We ran LAK on r²SCAN geometries on Be-substituted BAs (F-43m, B-site dopant fraction 3.12%, dopant concentration 1.1×10²¹ cm⁻³) (periodic array of neutral dopants, at the undoped r2SCAN lattice, no spin-orbit coupling) (remark: not checked against measurements) and found that its doping-induced energy shift of the bottom level of the split CB edge manifold is 0.077 eV, its unfolding weight of the lowest-energy CBM sublevel is 88 %, its shift of the second-lowest split CBM level upon doping is 0.128 eV and its spectral weight (split conduction band edge, 2nd-lowest level) is 10 %.